Computed values

rhombohedral europium oxyfluoride / PBEsol / volume: 13.8 Å³/atom